Computed values

monoclinic InGaAl2O6 (001) surface [C2/c, no. 15], 10.4 Å film by rMS-RPBEl -> conduction band minimum below the vacuum level 4.7 eV
tetragonal ordered In0.8Ga0.2As (100) surface [I-4, no. 82], 9.5 Å film by PBEsol+D3 -> conduction band minimum below the vacuum level 3.9 eV
KLi2LuSb2 [P-3m1], (11-20) surface, 9.2 Å film by DFT-HSE06 -> conduction band minimum below the vacuum level 2.3 eV
rhombohedral Ga4AlN2P3 (11-20) surface [R3m, no. 160], 5.4 Å film by DFT-HSE06 -> conduction band minimum below the vacuum level 4.2 eV
ZrSn2S2Se4 [C2/m], sheet, 1 layer by HSE06+D3 -> conduction band minimum below the vacuum level 5.4 eV
orthorhombic ordered In0.5Ga0.5Sb (110) surface [Pmc2_1, no. 26], 11.6 Å film by HISS -> conduction band minimum below the vacuum level 3.8 eV
tetragonal LaCoPdP2 (110) surface [P4/nmm, no. 129], 4.1 Å film by HSE12 (remark: doubtful) -> conduction band minimum below the vacuum level 3.3 eV
ScAsTe [P4/nmm], (100) surface, 3.9 Å film by DFT-r2SCAN -> conduction band minimum below the vacuum level 4.9 eV
rhombohedral HfSeHBr [R3m, no. 160], free-standing 2D crystal, 2 layers by r2SCAN+D3(BJ) (remark: doubtful) -> conduction band minimum below the vacuum level 5.2 eV
monoclinic MgBe2Se3 (010) surface [Cc, no. 9], 11.5 Å film by DFT (LDA) -> conduction band minimum below the vacuum level 3.0 eV
orthorhombic CsTlCu2Cl4 (010) surface [I222, no. 23], 7.9 Å film by HISS -> conduction band minimum below the vacuum level 2.3 eV
tetragonal Cd3Zn2S3Te2 (100) surface [I-4m2, no. 119], 4.2 Å film by N12 -> conduction band minimum below the vacuum level 3.3 eV